Simulation summary

When silicon diffusing interstitially in hexagonal Ta5N6 (P63/mcm, No. 193) is calculated with PBEsol on r2SCAN geometries (remark: not checked against measurements; a lower path may be missing; may be a little too low, as the path may rely on the cell's periodic images), the migration barrier (within the (001) plane) is 3.75 eV, the upper bound on the migration barrier (in all three dimensions) is 9.14 eV and the solution energy at the highest saddle (against bulk Si) is 6.15 eV.